## Ti2VGa in P4/mmm
DFT-r2SCAN results
volume-normalized absorption cross section of a small nanosphere in water (400–700 nm): 10 μm²/μm³
volume-normalized absorption cross section of a small nanosphere in water (700–1350 nm): 4.5 μm²/μm³

## Sc3AgGa2 in P4/mmm
DFT-r2SCAN results
principal EFG component Vzz at the Ag site: 1.07 ×10²¹ V/m²
EFG asymmetry parameter η at the Ag site: 0.00
principal EFG component Vzz at the Ga site: -1.89 ×10²¹ V/m²
EFG asymmetry parameter η at the Ga site: 0.00
magnitude of e²qQ/h at the Ga site: 7.82 MHz
maximum gallium nuclear quadrupole resonance (NQR) frequency: 3.91 MHz

## Ga2TeS4 in I4/m
r2SCAN+rVV10 results
C11: 63.6 GPa
C12: -7.2 GPa
C13: 13.6 GPa
C33: 111 GPa
C44: 21.9 GPa
C66: 20.5 GPa

## Sc2GaAl3 in Pmm2
DFT-r2SCAN results
heat of formation: -0.54 eV per atom

## Ag2InS3 in Cc
DFT-HSE06 results
calculated bandgap energy: 0.00 eV

## Sr2AuGa3 in P-6m2
DFT-r2SCAN results
density of states at the Fermi level: 0.63 per eV per atom

## KLuGeS3 in P2_1/m
r2SCAN+rVV10 results
heat of formation: -1.51 eV per atom

## Hf4GaSnN2 in P-6m2
DFT-r2SCAN results
nearest-neighbour Hf–N distance: 2.24 angstrom
nearest-neighbour Hf–Ga distance: 2.87 angstrom
nearest-neighbour Hf–Sn distance: 3.03 angstrom